## gas-phase dissociation AlH2(CF3)⁺ (rearranged) → AlH(CF3)⁺ (rearranged) + H
ωB97M-V//ωB97X-D3(BJ) results
remark: not checked against measurements
energy of dissociation at 0 K: -0.05 eV

## gas-phase reaction e + Ga(OAc) → Ga⁺ + OAc + 2e
r2SCAN-D4//ωB97X-D3(BJ) results
remark: not checked against measurements
thermodynamic threshold energy at 0 K: 10.58 eV

## bare, siloxane-bridged (0001) surface of α-quartz SiO2, reaction H2O → OH* + H* (dissociative adsorption), 1.44 nm² cell
r2SCAN+rVV10 results
remark: the saddle covers only part of the step
zero-point correction to the barrier height measured from the adsorbed reactants: -0.01 eV
zero-point energy correction to the transition-state energy relative to the separated reactants: 0.02 eV

## C (carbon) (space group Fd-3m), N_i center, charge 0, spin 1/2, about C2v symmetry, nucleus: C with 1 N at 1.27 Å and 2 C at 1.42 Å, with the most spin
PBEsol on HSE06 geometries results
A_iso(¹³C): 55.9 MHz
dipolar ¹³C hyperfine coupling constant T (A∥ = a_iso + 2T): 76.9 MHz
atomic spin population (Voronoi partitioning): 0.624 electrons

## the aqueous cleavage of the Si-O bond of Si(OH)3-OAl(OH)3⁻ (a cluster model of a silicate of Al) by HF2⁻, 3 further explicit waters, etchant at 1 mol/L, associative path
ωB97M-V/C-PCM//B3LYP-D4 results
remark: this method missed its lab check; continuum solvation is poor at so high a charge; includes the metal's uptake of water; the metal may hold too few waters; forms with a further bridge, which can be much lower, were left out
ΔG(separated reactants → product complex) at 25 °C: 13.3 kJ/mol

## a-InZnO (In:Zn = 1:3), In atom (bonded to 5 O and 1 H; to 6 O without the defect; 2.08 Å from the defect) at an O vacancy holding two H (charge 0; as two H on metals; the missing O was bonded to 3 In and 1 Zn; nearest metals In at 2.1 Å, Zn at 2.1 Å, In at 2.2 Å, In at 2.6 Å and Zn at 2.9 Å)
LAK on r2SCAN geometries results
remark: such values missed their lab check, which had only other elements; a learned potential made the glass
¹¹⁵In nuclear quadrupole coupling constant (C_Q): 207 MHz

## Mo3Si (trimolybdenum silicide) (space group Pm-3n), F trapped at a vacancy of Mo, F next to 3 Mo and 3 Si, including the vacancy's formation, F taken from F2 gas, removed Mo referred to the pure element
r2SCAN+rVV10 on rescaled r2SCAN geometries results
remark: not checked against measurements
solution energy without ZPE correction: 0.87 eV
ΔE_sol (with r2SCAN ZPE correction): 0.89 eV

## gas-phase reaction BH2(NEtMe) → BH + HNEtMe
ωB97M-V//PBE0-D3(BJ) results
remark: not checked against measurements; the saddle lies below the separated products; the program warned about an electronic state
enthalpy of activation at 298 K (one step): 436.6 kJ/mol
Gibbs free energy of activation at 298 K and 1 bar (one step): 437 kJ/mol
Gibbs free energy of activation at 500 K and 1 bar (one step): 437 kJ/mol
Gibbs free energy of activation at 700 K and 1 bar (one step): 437 kJ/mol

## W (wolfram) (space group Im-3m), migration of the Sn_W–v_W pair, path: the lowest for long-range travel
DFT (r2SCAN) results
remark: the same calculation in PBEsol missed its lab check
pressure derivative of the migration barrier, dE_m/dP: 1.0 Å^3
biaxial strain sensitivity of the activation energy for migration, (110) plane, tension positive, signed minimum over orientations: -90 meV/%
biaxial strain sensitivity of the activation energy for migration, (110) plane, tension positive, signed maximum over orientations: 68 meV/%
lowest (signed) strain coefficient of the migration energy among orientations, under uniaxial tension along [100]: -17 meV/%
maximum strain derivative of the migration barrier over orientations, uniaxial stress along [100] (tensile strain positive): 7 meV/%

## W-site Y in amorphous W2N, mean over sites
DFT (r2SCAN) results
remark: not checked against measurements; a learned potential made the glass; some hops differ from the host atom's; sites were chosen for an easy hop of the host's atom
binding energy to a neighboring W vacancy (positive = attractive): 1.38 eV

## wurtzite InN (space group P63mc), As on In's site, charge +2, no free-carrier scattering, 1e20 defects/cm³
PBEsol (partly with r2SCAN force constants) + T-matrix and Boltzmann transport results
remark: the same calculation in r2SCAN missed its lab check on dopants that give free carriers; the defect's scattering is probably a little low; the host's gap nearly or wholly closes in this functional
average inverse relaxation time for phonon-defect scattering at 0.5 THz (force-constant change ΔK only): 0.0092 ns⁻¹
average inverse relaxation time for phonon-defect scattering at 1 THz (force-constant change ΔK only): 0.16 ns⁻¹
average inverse relaxation time for phonon-defect scattering at 1.5 THz (force-constant change ΔK only): 0.96 ns⁻¹
average inverse relaxation time for phonon-defect scattering at 2 THz (force-constant change ΔK only): 4.3 ns⁻¹
average inverse relaxation time for phonon-defect scattering at 3 THz (force-constant change ΔK only): 37 ns⁻¹
average inverse relaxation time for phonon-defect scattering at 4 THz (force-constant change ΔK only): 46 ns⁻¹

## TiO2 in the rutile structure with Al on 2 of the Ti sites and 1 O site left vacant in 16 formula units, lowest arrangement found, (100) film at +2% biaxial strain, space group P1, the ideal rutile cell's axes
DFT (PBEsol) results
remark: the same calculation in r2SCAN+rVV10 missed its lab check; the rutile cell can't hold a distortion that may lower it; the cell is polar, so this may be a frozen ferroelectric's response; r2SCAN+rVV10 missed a lab check of how strain shifts anatase's soft mode; undoped rutile TiO2 comes out much too soft
frequency of the soft mode polarized along a: 90 cm^-1
soft-mode frequency along the b axis: 85 cm^-1
polar soft-mode frequency ω_SM along c: 142 cm^-1
soft-mode share of the a-axis lattice permittivity: 0.12
soft-mode fraction of the ionic dielectric constant along b: 0.17
soft-mode dielectric strength normalised to the sum over all polar phonons (E ∥ c): 0.30

## the intrinsic stacking fault on (111) in a random fcc Cu0.917In0.083 alloy, without segregation
RPBE on r2SCAN geometries results
remark: the same calculation in r2SCAN missed its lab check
stacking-fault energy γ_SF: 7.4 mJ/m²

## Al2O3-on-Al0.25Ga0.75N heterostructure with (0001) substrate orientation, O atom (bonded to 3 Al at 1.71 to 1.87 Å; 2.7 Å from the defect's centre; 5.2 Å into the amorphous Al2O3 from the interface at the Ga face (0001) of Al0.25Ga0.75N) at an O vacancy (charge +1; spin moment 1 μB; 3.2 Å into the amorphous Al2O3 from the interface at the N face (000-1) of Al0.25Ga0.75N) in a stack
PBEsol ΔSCF on HSE06 geometries results
remark: atoms' shifts narrowly missed their lab check; one small model of the interface; the glass has partly ordered
O 1s ΔBE (initial-state part, ref. mean BE inside a-Al2O3 without the defect): 0.74 eV
O 1s CLS, screening part (ref. mean line inside defect-free a-Al2O3): 0.07 eV

## bare p(2x2) Si(100) slab with buckled Si–Si dimers, band of the N-C stretch of CH3 bonded to N (mixed with the rock of CH3 bonded to C; the lower in wavenumber of 2 such; 2 modes per cell) at the reacting site after the step Hf(NEtMe)4 → Hf(NEtMe)3* + NEtMe*, 1.2 nm² cell
DFT (PBEsol) results
remark: not checked against measurements; the product may have lower forms
infrared intensity per cell for polarization perpendicular to the surface: 8.0 km/mol

## Pt adsorbed on free-standing single-layer h-BN
r2SCAN+rVV10 results
remark: the conduction band edge is a weakly bound state; such values missed their lab check
donor level (+/0) below E_c: 5.60 eV
acceptor level (0/−) below E_c: 1.79 eV

## thermal ALD of Mo on Mo(110) from Mo(C6H6)2, then HI, then H2, doses: 10 Pa for 2 s then 100 Pa for 10 s then 100 Pa for 10 s, with 5 s purges
a mean-field microkinetic model on rev-vdW-DF2 (worse than guessing on published processes) results
remark: this model missed its lab check; the model has no sink for the precursor's carbon, so any that stays limits growth; no growth of Mo, with solid MoC favoured; that may be false, as this functional puts deposition too far uphill
net areal density of Mo atoms added per cycle at 200 °C: 0.00 atoms/nm²
net areal density of Mo atoms added per cycle at 300 °C: 0.0061 atoms/nm²

## F on O's site in amorphous In-Ga-Zn oxide (In:Ga:Zn = 1:3:6), charge +1, as a fluoride ion, with F bonded to Zn at 2.01 Å, Zn at 2.05 Å, Zn at 2.10 Å
DFT (r2SCAN) results
remark: a learned potential made the glass
highest harmonic frequency from a partial Hessian of the defect atoms only: 349 cm^-1
AIM charge q(F) of that atom: -0.79 e

## amorphous InGaZnO4 with a low mass density of 4.75 g cm⁻³, O atom (bonded to 2 In and 1 Ga; 2.74 Å from the defect) at an O vacancy holding one H (charge +1; as H on metal; the missing O was bonded to 2 In and 1 Ga; nearest metals Ga at 1.7 Å, In at 2.0 Å, In at 2.4 Å, Ga at 3.3 Å and Zn at 3.8 Å)
DFT (r2SCAN) results
remark: not checked against measurements; a learned potential made the glass; without the cell's charged background, about 0.2 eV higher per unit of positive charge; with the core hole its sign may differ
O 1s XPS binding energy shift (initial-state approximation) referenced to the mean of all O sites in the defect-free film: 0.15 eV
initial-state contribution to the O 1s binding energy shift, referenced to the same atom with no defect present: 0.32 eV

## CaCu5-type LaCu5, (11-20) top surface, current in that plane and perpendicular to [0001], single crystal with fully diffuse surfaces
r2SCAN + a Boltzmann size-effect model results
remark: not checked against measurements; its bulk resistivity comes from a calculation that missed its lab check; the phonons aren't converged
resistivity at 295 K for a film thickness of 5 nm: 48.6 μΩ·cm
resistivity at 295 K for a film thickness of 10 nm: 40.9 μΩ·cm
resistivity at 295 K for a film thickness of 20 nm: 37.1 μΩ·cm

## an O vacancy with added 2 F near the interface of amorphous Al2O3 on amorphous InGaZnO4, 6.6 Å into the amorphous InGaZnO4 from interface 2
HISS results
remark: one site in one model; a lower structure may be missing; not checked against measurements
binding energy against dissociation into 2 free F atoms (positive = bound), at E_F = E_V of amorphous InGaZnO4: 3.06 eV
passivation energy gain relative to 2 free F atoms (positive = bound), for a midgap Fermi level in a-InGaZnO4: 6.61 eV

## Sn interstitial in a-Ti42Si8N50, relaxed from the largest voids, mean over sites
PBEsol on r2SCAN geometries results
remark: the same calculation in r2SCAN missed its lab check; a learned potential made the glass; the glass settled further at some sites; single hops understate the barrier to diffusion
lowest hopping barrier (single jump): 2.75 eV
E_sol at the saddle point of the easiest hop, referenced to bulk Sn: 3.10 eV

## gaseous AuMe(NH3), name: ammine(methyl)gold
B2GP-PLYP-D3(BJ)//ωB97X-D3(BJ) results
remark: not checked against measurements
IP_vert: 8.55 eV
adiabatic ionization potential: 8.44 eV

## 4H-carborundum, (N_C + H_i) complex, on the quasi-cubic site of C, net spin 1 μB at charge +1 and 0 μB at charge 0
hybrid DFT (HSE06) results
remark: one charge is never the lowest (negative U); such values missed their lab check
PL band width W(0 K) for electron capture by the +1 state: 0.59 eV